{"compound": "tetragonal Sr2TiRuO6", "space_group": "P4/mmm, No. 123", "system": "+4.5% [100]/[001] shear strain", "method": "DFT (PBE)", "density of states within about 0.2 eV of the Fermi level [states/eV per atom]": 0.353, "spin polarisation near the Fermi level [%]": 21.98, "largest spin moment on one atom [μB]": 0.483, "energy relative to the unstrained cell [meV/atom]": 6.573, "shear stress [GPa]": 3.819}
{"compound": "hexagonal PdCd", "space_group": "P-6m2, No. 187", "system": "constrained to the AgCd lattice", "method": "revPBE", "density of states within about 0.2 eV of the Fermi level [states/eV per atom]": 0.484, "mean Fermi velocity [10⁵ m/s]": 7.047, "shear modulus (Hill average) [GPa]": 18.83, "Young's modulus (Hill average) [GPa]": 50.48, "elastic constant C11 [GPa]": 74.44, "elastic constant C12 [GPa]": 40.25}
{"compound": "orthorhombic PNbO4", "space_group": "Cmmm, No. 65", "method": "DFT (PBE)", "remark": "doubtful", "density of states within about 0.2 eV of the Fermi level [states/eV per atom]": 0.076}
{"compound": "MnCoAgSn", "space_group": "F-43m", "system": "-0.8% uniaxial strain along [111]", "method": "DFT (PBEsol)", "density of states within about 0.2 eV of the Fermi level [states/eV per atom]": 0.807, "mean Fermi velocity [10⁵ m/s]": 3.666, "spin polarisation near the Fermi level [%]": -37.86, "largest spin moment on one atom [μB]": 3.436}